Computed values

amorphous Ta2O5 with 4.7 OH per nm², reaction O-[C5H13O2Si]* + MoCl5 → O-MoCl4* + [C5H13O2Si]Cl at a full inhibitor layer of trimethoxy(propyl)silane (bound by Si(nPr)(OMe)3 + H* → SiC5H13O2* + CH4O; 1.6 per nm²), 1.27 nm² cell, gas at 10 Pa / transition-state theory on HSE06-D3(BJ)//r²SCAN+rVV10 (remark: not checked against measurements; an unconfirmed saddle; one patch of a glass that a learned potential made; the slab has a lower form; with estimated vibrations) / log10 of the forward rate constant from the adsorbed state (s⁻¹) at 400 °C: 0.4
amorphous HfO2 with 6.7 F per nm², reaction Ru(EtCp)2 → Ru(EtCp)* + EtCp* (Ru(EtCp)2 = bis(ethylcyclopentadienyl)ruthenium) at a full inhibitor layer of aniline (bound by aniline → aniline*; 3.3 per nm²), 1.19 nm² cell, gas at 10 Pa / transition-state theory on HSE06-D3(BJ)//r²SCAN+rVV10 (remark: not checked against measurements; from a constrained structure, not a true saddle; one patch of a glass that a learned potential made; the slab has a lower form; with estimated vibrations) / log10 of the forward rate constant from the adsorbed state (s⁻¹) at 250 °C: -34.1
bare TiN(100), reaction [C5H8O2]H* + RuO4 → [C5H8O2]ORuO2(OH)* at a full inhibitor layer of pivalic acid (bound by tBuCOOH → C5H9O2* + ½ H2; 3.9 per nm²), 1.78 nm² cell, gas at 10 Pa / transition-state theory on rev-vdW-DF2//r²SCAN+rVV10 (remark: not checked against measurements; an unconfirmed saddle; each molecule is taken to wait as the bound ion; its electronic state is in doubt; the adsorbed precursor is ionized, so this holds only at about one per cell; the reference layer relaxed to a lower form; with estimated vibrations) / log10 of the forward rate constant from the adsorbed state (s⁻¹) at 250 °C: -3.2
amorphous Al2O3 with 7.2×10¹⁴ OH/cm², reaction O-H* + MoCl5 → O-MoCl4* + HCl at a full inhibitor layer of octylphosphonic acid (bound by OctPO3H2 → OctPO3H2*; 4.5 per nm²), supercell area 1.11 nm², p_gas = 10 Pa / transition-state theory on rev-vdW-DF2//r²SCAN+rVV10 (remark: not checked against measurements; from a constrained structure, not a true saddle; one patch of a glass that a learned potential made; the reference layer relaxed to a lower form; the slab has a lower form; with estimated vibrations) / log10 of the forward rate constant from the adsorbed state (s⁻¹) at 400 °C: -28.2
native oxide of molybdenum, modeled as amorphous MoO3 with 4.1 OH per nm², reaction [C4H9S]* + Ru(tmm)(CO)3 → [C4H9S]Ru(tmm)(CO)2* + CO (Ru(tmm)(CO)3 = tricarbonyl(trimethylenemethane)ruthenium) at a full inhibitor layer of butanethiol (bound by BuSH + OH* → C4H9S* + H2O; 4.1 per nm²), less one molecule per cell,, supercell area 1.46 nm², p_gas = 10 Pa / transition-state theory on optB88-vdW//r²SCAN+rVV10 (remark: not checked against measurements; from a constrained structure, not a true saddle; one patch of a glass that a learned potential made; with estimated vibrations) / log10 of the forward rate constant from the adsorbed state (s⁻¹) at 250 °C: -5.2
Si0.5Ge0.5(100), with OH on each dimer's Si and H on its Ge, on alternate sides of the row, reaction MoO2Cl2 → MoO2Cl* + Cl* (opening one of the surface's Si-Ge bonds), 1.22 nm² cell, gas at 10 Pa / transition-state theory on HSE06-D3(BJ)//r²SCAN+rVV10 (remark: r2SCAN+rVV10 missed its lab check on sticking probabilities; a lower, reacted state exists; one random arrangement of the alloy; other bonds change too; with estimated vibrations) / log10 of the forward rate constant from the adsorbed state (s⁻¹) at 250 °C: 5.0
amorphous SiO2 with 4.1×10¹⁴ OH/cm², reaction O-[C6H15Si]* + HfCl4 → O-HfCl3* + [C6H15Si]Cl at a full inhibitor layer of (tert-butyl)(dimethylamino)dimethylsilane (bound by SiMe2(tBu)(NMe2) + H* → SiC6H15* + C2H7N; 2.1 per nm²), less one molecule per cell,, supercell area 1.45 nm², p_gas = 10 Pa / transition-state theory on HSE06-D3(BJ)//r²SCAN+rVV10 (remark: not checked against measurements; one patch of a glass that a learned potential made; the slab has a lower form; with estimated vibrations) / log10 of the forward rate constant from the adsorbed state (s⁻¹) at 250 °C: -9.6
hydroxylated monoclinic ZrO2(-111), with 4.5 bridging OH per nm², carrying the product of Ru(dmbd)(CO)3 → Ru(dmbd)(CO)2* + CO, reaction Ru(dmbd)(CO)2* + H2 → Ru(dmbd)(CO)(H2)* + CO, 1.33 nm² cell, gas at 10 Pa / transition-state theory on rev-vdW-DF2//r²SCAN+rVV10 (remark: not checked against measurements) / log10 of the forward rate constant from the adsorbed state (s⁻¹) at 250 °C: -4.0
hydroxylated (0001) face of hexagonal wurtzite ZnO with OH in bridging positions at 5.6 groups per nm², reaction O-H* + HfCl4 → O-HfCl3* + HCl at a full inhibitor layer of butanethiol (bound by BuSH + OH* → C4H9S* + H2O; 5.5 per nm²), less one molecule per cell,, supercell area 1.44 nm², p_gas = 10 Pa / transition-state theory on optB88-vdW//r²SCAN+rVV10 (remark: not checked against measurements; from a constrained structure, not a true saddle; the polar slab has an unscreened field; the top may be a constrained point on the way into the layer; with estimated vibrations) / log10 of the forward rate constant from the adsorbed state (s⁻¹) at 250 °C: 7.6 / lg of the reactive collision probability at the surface at 250 °C: -4.6
amorphous WO3 with 4.1 OH per nm² (a model of tungsten's native oxide), reaction O-H* + Ru(EtCp)(dmpd) → O-Ru(dmpd)* + EtCpH (Ru(EtCp)(dmpd) = (2,4-dimethylpentadienyl)(ethylcyclopentadienyl)ruthenium), 1.46 nm² cell, gas at 10 Pa / transition-state theory on HSE06-D3(BJ)//r²SCAN+rVV10 (remark: r2SCAN+rVV10 missed its lab check on sticking probabilities; one patch of a glass that a learned potential made) / log10 of the forward rate constant from the adsorbed state (s⁻¹) at 250 °C: 4.8
clean Mo(110), reaction [C4H9S]* + MoO2Cl2 → Cl* + [C4H9S]MoO2Cl* at a full inhibitor layer of butanethiol (bound by BuSH → C4H9S* + ½ H2; 5.9 per nm²), less one molecule per cell,, supercell area 1.54 nm², p_gas = 10 Pa / transition-state theory on optB88-vdW//r²SCAN+rVV10 (remark: not checked against measurements; from a constrained structure, not a true saddle; the adsorbed precursor is ionized, so this holds only at about one per cell; the top may be a constrained point on the way into the layer; the top of the way in, as none of the reaction's own was located; with estimated vibrations) / log10 of the forward rate constant from the adsorbed state (s⁻¹) at 400 °C: 6.5
clean (001) surface of C54-type TiSi2, reaction [C4H9S]* + Hf(NMe2)4 → NMe2* + [C4H9S]Hf(NMe2)3 (Hf(NMe2)4 = tetrakis(dimethylamido)hafnium) at a full inhibitor layer of butanethiol (bound by BuSH → C4H9S* + H*; 5.1 per nm²), less one molecule per cell,, supercell area 1.57 nm², p_gas = 10 Pa / transition-state theory on rev-vdW-DF2//r²SCAN+rVV10 (remark: not checked against measurements; from a constrained structure, not a true saddle; the slab has a lower form; the true top may be higher; with estimated vibrations) / log10 of the forward rate constant from the adsorbed state (s⁻¹) at 250 °C: -14.6 / lg of the reactive collision probability at the surface at 250 °C: -28.2
bare Ru(0001), reaction Ru(tmm)(CO)3 → C7H5O3Ru* + H* (by C-H scission; Ru(tmm)(CO)3 = tricarbonyl(trimethylenemethane)ruthenium) at a full inhibitor layer of (dimethylamino)dimethyl(octyl)silane (bound by SiMe2(nOct)(NMe2) → SiC12H28N* + ½ H2; 1.9 per nm²), 1.57 nm² cell, gas at 10 Pa / transition-state theory on optB88-vdW//r²SCAN+rVV10 (remark: not checked against measurements; an unconfirmed saddle; with estimated vibrations) / log10 of the forward rate constant from the adsorbed state (s⁻¹) at 250 °C: 3.6
bare W(110), reaction [C2H5O]* + MoO2Cl2 → Cl* + [C2H5O]MoO2Cl* at a full inhibitor layer of ethanol (bound by EtOH → C2H5O* + ½ H2; 6.7 per nm²), less one molecule per cell,, 1.48 nm² cell, gas at 10 Pa / transition-state theory on rev-vdW-DF2//r²SCAN+rVV10 (remark: not checked against measurements; from a constrained structure, not a true saddle; the adsorbed precursor is ionized, so this holds only at about one per cell; the reference layer relaxed to a lower form; the top may be a constrained point on the way into the layer; with estimated vibrations) / log10 of the forward rate constant from the adsorbed state (s⁻¹) at 400 °C: 7.7
wurtzite CoO(0001) with 5.7 bridging OH per nm² (a model of cobalt's native oxide), reaction [C4H9O3P]H* + MoO2Cl2 → [C4H9O3P]MoOCl2(OH)* at a full inhibitor layer of butylphosphonic acid (bound by BuPO3H2 → PC4H10O3* + H*; 2.8 per nm²), 1.40 nm² cell, gas at 10 Pa / transition-state theory on optB88-vdW//r²SCAN+rVV10 (remark: not checked against measurements; this method nearly closes the oxide's gap; with estimated vibrations) / log10 of the forward rate constant from the adsorbed state (s⁻¹) at 400 °C: 12.1
clean Cu(111), reaction [C4H7O2]* + Ru(EtCp)2 → EtCp* + [C4H7O2]Ru(EtCp)* (Ru(EtCp)2 = bis(ethylcyclopentadienyl)ruthenium) at a full inhibitor layer of butanoic acid (bound by nPrCOOH → C4H7O2* + ½ H2; 6.1 per nm²), less one molecule per cell,, supercell area 1.48 nm², p_gas = 10 Pa / transition-state theory on optB88-vdW//r²SCAN+rVV10 (remark: not checked against measurements; a surface atom is drawn up, over an unknown barrier; from a constrained structure, not a true saddle; with estimated vibrations) / log10 of the forward rate constant from the adsorbed state (s⁻¹) at 250 °C: -38.3